Simulation summary

[RPBE//rev-vdW-DF2] O atom on the mixed Ni/Si-terminated NiSi(111) surface bearing 8.6 CO/nm², 1.16 nm² of surface per periodic cell (remark: the same calculation in rev-vdW-DF2 missed its lab check on clean surfaces; the surface itself rearranges; the layer rearranges into a higher form than its reference, and a lower one may exist): ΔE_form (ref. H₂O(g) and H₂(g)) = -0.51 eV, E_ads − E_ads(clean surface), positive if weaker = 0.40 eV
[optB88-vdW//rev-vdW-DF2] Ru(cyclo[CCHCHCHCHCH]) adsorbed on Al/Ru-terminated RuAl(110) (remark: the same calculation in rev-vdW-DF2 missed its lab check; an adsorbate's ring lies on the surface, and has nearly left its metal): formation energy (reference species: Ru(s), CH₄(g), H₂(g)) = 6.14 eV
[HSE06 hybrid DFT] Hf on Si's site near the interface of monoclinic HfO2(001) on amorphous SiO2, 0.9 Å into the amorphous SiO2 from interface 2, at a site bonded to 4 O, Fermi level at the VBM of monoclinic HfO2, against hcp Hf and Si (remark: one site in one model; a hybrid's energy for a metal is a doubtful reference; not checked against measurements): defect formation energy in charge state 0 = -1.53 eV, defect formation energy in charge state -1 = 4.05 eV, defect formation energy in charge state -2 = 10.31 eV
[optB88-vdW//rev-vdW-DF2] Al(N(CH3)2)2 adsorbed on Al/Cu-terminated θ-CuAl2(101) (remark: the same calculation in rev-vdW-DF2 missed its lab check): ΔE_form (ref. Al(s), CH₄(g), NH₃(g), H₂(g)) = 1.53 eV
[r2SCAN meta-GGA] N_O point defect close to the interface of amorphous Al₂O₃ on amorphous InGa₃Zn₂O₈, 1.8 Å into the amorphous Al2O3 from interface 1, at a site bonded to 2 Al + 1 Ga, Fermi level at the VBM of amorphous InGa3Zn2O8, against N2 molecules and O2 molecules (remark: one site in one model; includes a wider rearrangement of the stack; not checked against measurements): defect formation energy in charge state +2 = 3.00 eV
[r2SCAN meta-GGA] In on Al's site near the interface of Al2O3 on As-terminated In0.5Ga0.5As(001), 0.4 Å into the amorphous Al2O3 from interface 1, the upper As-terminated (001) face of In0.5Ga0.5As against Al2O3, at a site bonded to 4 O, Fermi level at the VBM of In0.5Ga0.5As, against tetragonal In and fcc Al (remark: one site in one model; includes a wider rearrangement of the stack; not checked against measurements): defect formation energy in charge state 0 = 3.56 eV
[optB88-vdW//rev-vdW-DF2] Al(CH₃CH(CH₂)CH₃)F adsorbate on the Ni₂Al₃(101̄1) slab with a terminating Al layer (remark: the same calculation in rev-vdW-DF2 missed its lab check): ΔE_form (ref. Al(s), CH₄(g), HF(g), H₂(g)) = -0.37 eV
[HISS] oxygen interstitial close to the amorphous Al₂O₃/amorphous SiO₂ interface, in a-Al₂O₃, 0.9 Å from interface 2, bonded to 4 Al when q = +2 and to 4 Al when q = -2, EF − E_VBM(a-Al₂O₃) = 0, O₂ molecular reference (remark: one site in one model; the defect moves or rebonds away from this site; not converged with the cell's size; not checked against measurements): defect formation energy in charge state +1 = 0.41 eV